r2SCAN gives rhombohedral Mn7Cl12 in R-3, no. 148 a total magnetic moment per atom of 0.00 Bohr magnetons per atom. an optimally tuned hybrid (PBE-based) gives paraelectric SbSI a tuned fraction of short-range exact exchange of 33.4 % and a spread of the Wannier function used for tuning of 2.79 Å².